{"compound": "N outdiffusion at Ru(10-15) (stepped surface)", "system": "nitrogen at 1.0 atoms per nm², moving from its lowest energy minimum at depths of 2.15 to 4.3 Å to its lowest at depths up to 2.15 Å", "method": "BEEF-vdW + harmonic transition-state theory on rescaled rev-vdW-DF2 geometries and vibrations", "remark": "the same calculation in rev-vdW-DF2 missed its lab check", "decimal logarithm of the rate constant k in reciprocal seconds at 200 °C": 2.0, "decimal logarithm of the rate constant k in reciprocal seconds at 300 °C": 3.9, "decimal logarithm of the rate constant k in reciprocal seconds at 400 °C": 5.2}
{"compound": "monoclinic HfO2", "space_group": "P21/c, #14", "system": "Hf-site Tc, charge +1, spin 1, about C1 symmetry, nucleus: O with 1 Tc at 2.06 Å and 3 Hf at 2.17 to 2.28 Å, 2.06 Å from the atom with the most spin", "method": "DFT-HSE06", "smallest-magnitude principal value of the ¹⁷O hyperfine tensor [MHz]": -1.38, "intermediate-magnitude principal value of the ¹⁷O hyperfine tensor [MHz]": 4.91, "oxygen-17 hyperfine interaction tensor eigenvalue farthest from zero [MHz]": -7.84, "core-polarisation term of the isotropic ¹⁷O HFCC [MHz]": 1.47}
{"compound": "reaction Ir(CH2CHCH2)* → Ir* + CH2CHCH2* on Si-terminated IrSi(011) (axes b < a < c) precovered with 15.3 Si per nm²", "system": "simulation cell of 1.57 nm² in the surface plane", "method": "optB88-vdW//rev-vdW-DF2", "remark": "this method puts whole depositions too far uphill; the surface itself rearranges; an adsorbed state may be short-lived; the layer is metastable", "reaction energy relative to isolated adsorbed species, without coadsorbate interactions [eV]": 0.20}
{"compound": "InAlP2:S (space group P-4m2) with S substituting 1.56% of P, [S_P] = 3.4×10²⁰ cm⁻³", "system": "ordered alloy supercell, periodic charge-neutral doping, pristine r2SCAN lattice constants, SOC not included", "method": "DFT-r2SCAN", "remark": "not checked against measurements; the sampled k-points may miss some valleys", "EF − EC (undoped host with the same number of electrons in jellium) [eV]": 0.182}
{"compound": "surface decomposition of SiH3CH3* to SiH2CH3* + H* on the Si termination of Mo5Si3(110)", "method": "rev-vdW-DF2", "remark": "the barrier may be too low, as DFT didn't follow the whole path; it probably has a faster way to split", "dTS(Si-H), breaking bond [angstrom]": 1.95, "magnitude of the imaginary frequency at the transition state in the rigid-slab approximation [1/cm]": 129, "q_Bader(ads) at the TS [e]": -0.35, "zero-point energy correction to the forward activation energy [eV]": -0.04}
{"compound": "amorphous mixed oxide of indium, gallium and zinc in the atomic proportions 1:3:2", "system": "Ga atom (bonded to 4 O; 3.66 Å from the defect) at an O vacancy with one H 3.9 Å away (charge -1; as H on metal; the missing O was bonded to 1 Ga and 3 Zn; the metals nearest to the vacant site are Ga at 1.6 Å, Zn at 1.6 Å, Ga at 2.0 Å, Ga at 3.2 Å and Ga at 3.3 Å)", "method": "HSE06 on r2SCAN geometries", "remark": "such values missed their lab check; a learned potential made the glass; it may ionize in a larger cell; metals trap two of the electrons, and in HSE06 such forms are almost never as stable as charge +1", "⁷¹Ga quadrupolar coupling constant C_Q [MHz]": 14.6}
{"compound": "bare Si0.5Ge0.5(100), with buckled dimers (p(2×2))", "system": "O atom (bonded to Mo, and to Si of the surface) of intact adsorbed MoO2Cl2, coverage 0.82 per nm²", "method": "r2SCAN ΔSCF on r2SCAN+rVV10 geometries", "remark": "its lab check passed, but had no case like this; one random arrangement of the alloy; at best metastable, as a reacted form is lower; less sure, as electrons probably drifted into a level that the hole pulls down", "O 1s core-level binding energy (CLBE, from the surface's pre-adsorption vacuum level, aligned to one measured peak) [eV]": 536.05}
{"compound": "V_O near the a-SiO2/β-Ga2O3(-201) interface", "system": "2.9 Å from interface 1 on the β-Ga2O3 side, 4-fold Ga-coordinated site", "method": "DFT-HSE06", "remark": "one site in one model; one charge is only metastable; this method missed its lab check", "(0/-1) CTL referenced to the VBM of β-Ga2O3 [eV]": 4.24, "transition level below conduction band of β-Ga2O3 (0/-1) [eV]": -0.05, "thermodynamic transition level ε(0/-1) relative to the valence band maximum of amorphous SiO2 [eV]": 5.08, "EC − Et (0/-1, a-SiO2) [eV]": 2.39}